- (101) face of alpha-cristobalite SiO2 carrying 4.9 hydroxyls per square nanometre as single silanols, Cl atom (in Cl4HOSi2; bonded to Si; one of 4 alike) of the adsorbed product of the step O-Si(SiCl3)Cl2* + H2O → O-Si(SiCl3)Cl(OH)* + HCl (earlier: Si2Cl6 binds at O-H and loses Cl as HCl; SiCl3 = trichlorosilyl), coverage = 0.61/nm2: r2SCAN on r2SCAN+rVV10 geometries (remark: the product may have lower forms) Bader charge of Cl (ground state) -0.73 e, Bader charge of Cl (with the core hole, counting its charge) 0.04 e, adsorbate's gain of Bader electrons with the core hole (which overstates the charge transfer) 0.08, range of the initial-state Cl 2p3/2 shifts over the like atoms (highest less lowest) 0.36 eV
- bare α-Al2O3(0001), Cl atom (bonded to Hf) of intact adsorbed HfCl4, coverage 0.73 per nm²: r2SCAN on r2SCAN+rVV10 geometries (remark: at best metastable, as a reacted form is lower) Bader charge of Cl (ground state) -0.63 e, Bader charge of Cl (with the core hole, counting its charge) 0.06 e, adsorbate's gain of Bader electrons with the core hole (which overstates the charge transfer) 0.19
- clean (110)-oriented NiAl surface, Cl atom (bonded to 2 Al and Ni of the surface) of reacted SOCl2 (split into OS (on Al and Ni) and 2 × Cl (on Al and Ni)), coverage = 1.08/nm2: r2SCAN on r2SCAN+rVV10 geometries (remark: other products may be lower) Bader charge of Cl (ground state) -0.76 e, Bader charge of Cl (with the core hole, counting its charge) -0.14 e, adsorbate's gain of Bader electrons with the core hole (which overstates the charge transfer) 0.45
- clean In2O3(111) (bixbyite, space group Ia-3), Cl atom (bonded to 3 In of the surface) of the adsorbed product of the step MoO2Cl2 → MoO2Cl* + Cl*, coverage = 0.56/nm2: r2SCAN on r2SCAN+rVV10 geometries (remark: the product may have lower forms) Bader charge of Cl (ground state) -0.62 e, Bader charge of Cl (with the core hole, counting its charge) 0.03 e, adsorbate's gain of Bader electrons with the core hole (which overstates the charge transfer) 0.30
- pristine p(2×2)-reconstructed Si(100) with buckled dimers, Cl atom (in Cl2MoO; bonded to Mo; Cl-Mo 2.32 Å) of reacted MoOCl4 (split into Cl2MoO (on Si) and 2 × Cl (on Si)), coverage = 0.85/nm2: r2SCAN on r2SCAN+rVV10 geometries (remark: other products may be lower; less sure, as electrons probably drifted into a level that the hole pulls down) Bader charge of Cl (with the core hole, counting its charge) 0.01 e, adsorbate's gain of Bader electrons with the core hole (which overstates the charge transfer) 0.38
- bare C54-phase TiSi2(001), Cl atom (in Cl3Si; bonded to Si, and to Ti of the surface; one of 2 alike) of reacted SiCl4 (split into Cl3Si (on Si and Ti) and Cl (on Ti)), coverage = 0.64/nm2: r2SCAN on r2SCAN+rVV10 geometries (remark: the thin slab distorts; the surface is metastable, as it has a lower form; other products may be lower) Bader charge of Cl (ground state) -0.76 e, Bader charge of Cl (with the core hole, counting its charge) -0.11 e, adsorbate's gain of Bader electrons with the core hole (which overstates the charge transfer) 0.54
- amorphous InGaZnO4 surface at a coverage of 6.9 OH per nm², Cl atom (bonded to Ga of the surface; accepting 2 H bonds from O) of reacted SiCl4 (split into Cl3Si (on O) and Cl (on Ga)), coverage = 0.86/nm2: r2SCAN on r2SCAN+rVV10 geometries (remark: one small patch, and a learned potential made the glass; the surface is metastable, as it has a lower form; other products may be lower) Bader charge of Cl (ground state) -0.69 e, Bader charge of Cl (with the core hole, counting its charge) 0.03 e, adsorbate's gain of Bader electrons with the core hole (which overstates the charge transfer) 0.24
- Ir(111) with one fcc-bound O atom per four top-layer Ir atoms (2×2 periodicity), Cl atom (in Cl5W; bonded to W; Cl-W 2.25 Å; one of 2 alike) of reacted WCl6 (split into Cl5W (on Ir and O) and Cl (on Ir)), coverage = 0.98/nm2: r2SCAN on r2SCAN+rVV10 geometries (remark: other products may be lower) Bader charge of Cl (ground state) -0.40 e, Bader charge of Cl (with the core hole, counting its charge) 0.07 e, adsorbate's gain of Bader electrons with the core hole (which overstates the charge transfer) 0.92
- clean Cu(111) surface, Cl atom (in Al2Cl5; bonded to 2 Al) of reacted Al2Cl6 (split into Al2Cl5 (on Cu) and Cl (on Cu)), coverage = 1.14/nm2: r2SCAN on r2SCAN+rVV10 geometries (remark: other products may be lower) Bader charge of Cl (ground state) -0.84 e, Bader charge of Cl (with the core hole, counting its charge) -0.12 e, adsorbate's gain of Bader electrons with the core hole (which overstates the charge transfer) 0.87
- (111)-oriented TiN with one NH on every N site of the next growth layer, Cl atom (in Cl3Ti; bonded to Ti; accepting an H bond from N; Cl-Ti 2.31 Å; one of 2 alike) of the adsorbed product of the step N-H* + TiCl4 → N-TiCl3* + HCl, coverage = 1.08/nm2: r2SCAN on r2SCAN+rVV10 geometries (remark: an idealized termination; the product may have lower forms) Bader charge of Cl (ground state) -0.61 e, Bader charge of Cl (with the core hole, counting its charge) 0.02 e, adsorbate's gain of Bader electrons with the core hole (which overstates the charge transfer) 0.58
- clean (010)-oriented NiSi surface (Pnma convention, b shorter than a and c), Cl atom (bonded to Si of the surface) of reacted WOCl4 (split into Cl3OW (on Ni and Si) and Cl (on Si)), coverage = 0.89/nm2: r2SCAN on r2SCAN+rVV10 geometries (remark: the thin slab distorts; the surface is metastable, as it has a lower form; other products may be lower) Bader charge of Cl (ground state) -0.74 e, Bader charge of Cl (with the core hole, counting its charge) -0.07 e, adsorbate's gain of Bader electrons with the core hole (which overstates the charge transfer) 0.48
- hydroxylated monoclinic HfO2 (-111) facet with 2.3 terminal OH and 2.3 μ-OH groups per nm², Cl atom (in Cl3Si; bonded to Si, and to Hf of the surface; one of 2 alike) of reacted SiCl4 (split into Cl3Si (on Hf and O) and Cl (on Hf)), coverage = 0.76/nm2: r2SCAN on r2SCAN+rVV10 geometries (remark: other products may be lower) Bader charge of Cl (ground state) -0.72 e, Bader charge of Cl (with the core hole, counting its charge) 0.00 e, adsorbate's gain of Bader electrons with the core hole (which overstates the charge transfer) 0.18, range of the initial-state Cl 2p3/2 shifts over the like atoms (highest less lowest) 0.22 eV
- AlN(0001) slab with a mixed top termination of 75% Al–NH2 and 25% Al–NH3, Cl atom (bonded to Al of the surface; accepting 4 H bonds from N) of reacted Si2Cl6 (split into Cl5H2NSi2 (with NH2 from the slab, with no bond to the surface) and Cl (on Al)), coverage = 1.00/nm2: r2SCAN on r2SCAN+rVV10 geometries (remark: the slab has an unscreened polarization field; other products may be lower) Bader charge of Cl (ground state) -0.81 e, Bader charge of Cl (with the core hole, counting its charge) -0.04 e, adsorbate's gain of Bader electrons with the core hole (which overstates the charge transfer) 0.17
- clean (-111) face of ZrO2 in the monoclinic phase, Cl atom (in Cl2Hf; bonded to Hf, and to Zr of the surface) of the adsorbed product of the step HfCl3* → HfCl2* + Cl* (earlier: HfCl4 dissociates at its bond to Cl), coverage = 0.75/nm2: r2SCAN on r2SCAN+rVV10 geometries (remark: the product may have lower forms) Bader charge of Cl (ground state) -0.70 e, Bader charge of Cl (with the core hole, counting its charge) 0.03 e, adsorbate's gain of Bader electrons with the core hole (which overstates the charge transfer) 0.23
- clean Rh(111) surface, Cl atom (in Cl4Nb; bonded to Nb, and to Rh of the surface; one of 3 alike) of reacted NbCl5 (split into Cl4Nb (on Rh) and Cl (on Rh)), coverage = 1.01/nm2: r2SCAN on r2SCAN+rVV10 geometries (remark: other products may be lower) Bader charge of Cl (ground state) -0.50 e, Bader charge of Cl (with the core hole, counting its charge) -0.02 e, adsorbate's gain of Bader electrons with the core hole (which overstates the charge transfer) 0.71, range of the initial-state Cl 2p3/2 shifts over the like atoms (highest less lowest) 0.24 eV
- bare Ge(100), with buckled dimers (p(2×2)), Cl atom (in Cl3Hf; bonded to Hf; Cl-Hf 2.29 Å) of the adsorbed product of the step HfCl4 → HfCl3* + Cl*, coverage 0.78 per nm²: r2SCAN on r2SCAN+rVV10 geometries (remark: the product may have lower forms) Bader charge of Cl (ground state) -0.55 e
- Mo(110), with half a layer of O in threefold hollows (2×1), Cl atom (bonded to 3 Mo of the surface) of the adsorbed product of the step TiCl4 → TiCl3* + Cl*, coverage 0.89 per nm²: r2SCAN on r2SCAN+rVV10 geometries (remark: the product may have lower forms) Bader charge of Cl (ground state) -0.54 e, Bader charge of Cl (with the core hole, counting its charge) -0.03 e, adsorbate's gain of Bader electrons with the core hole (which overstates the charge transfer) 0.56
- bare Ru(0001), Cl atom (in Cl3W; bonded to W, and to Ru of the surface) of the adsorbed product of the step WCl4* → WCl3* + Cl* (earlier: WCl5 dissociates at its bond to Cl), coverage 0.99 per nm²: r2SCAN on r2SCAN+rVV10 geometries (remark: the product may have lower forms) Bader charge of Cl (ground state) -0.51 e, Bader charge of Cl (with the core hole, counting its charge) -0.02 e, adsorbate's gain of Bader electrons with the core hole (which overstates the charge transfer) 0.76
- bare RuAl(110), Cl atom (bonded to Al and 2 Ru of the surface) of adsorbed atomic Cl, coverage 1.00 per nm²: r2SCAN on r2SCAN+rVV10 geometries Bader charge of Cl (ground state) -0.64 e, Bader charge of Cl (with the core hole, counting its charge) -0.12 e, adsorbate's gain of Bader electrons with the core hole (which overstates the charge transfer) 0.48
- adsorbate-free (111) surface of CoSi2 with Si/Co/Si as its top three atomic layers, Cl atom (bonded to Si and Co of the surface) of reacted Si2Cl6 (split into Cl5Si2 (on Co) and Cl (on Co and Si)), coverage = 0.91/nm2: r2SCAN on r2SCAN+rVV10 geometries (remark: other products may be lower) Bader charge of Cl (ground state) -0.65 e, Bader charge of Cl (with the core hole, counting its charge) -0.09 e, adsorbate's gain of Bader electrons with the core hole (which overstates the charge transfer) 0.50